DFT results

atomic Mo adsorbed on Si-terminated Mo3Si(110) precovered with 14.8 O per nm² (1.35 nm² cell) was studied in rev-vdW-DF2 (remark: the surface itself rearranges; the layer rearranges into a lower form than its reference; the layer has a lower arrangement that the search missed), where its nearest-neighbor distance from adsorbate Mo to surface Mo equals 2.46 Å and its minimum bond length from adsorbed-species molybdenum to surface silicon equals 2.62 Å.
Within rev-vdW-DF2, Mo(111) with adsorbed MoO2I (remark: a pose with a barely broken bond is lower; some starts fell apart, so it may be short-lived) is found to have a nearest-neighbor distance from adsorbate Mo to surface Mo of 2.49 Å, a minimum bond length from adsorbed-species iodine to surface molybdenum of 2.72 Å, a minimum bond length from adsorbed-species oxygen to surface molybdenum of 2.02 Å, an internal Mo-I bond length of the adsorbate of 2.95 Å and a longest intra-adsorbate Mo-O bond length of 2.01 Å.